Fe3O4 in Pmma by r2SCAN+U -> mass density 4.99 g/cm³, E$_{compound}$ − E$_{competing}$ phases 42 meV atom⁻¹ [experimental value: Fe3O4 (Fd-3m): density 5.1 g/cm³ (298 K)]
WCuCl$_6$ in R3 by r2SCAN+rVV10 -> maximum atomic magnetic moment μ$_{max}$ 0.61 μB, spontaneous magnetization 0.06 T, energy by which FM order is favored over the best competing order 12 meV per magnetic atom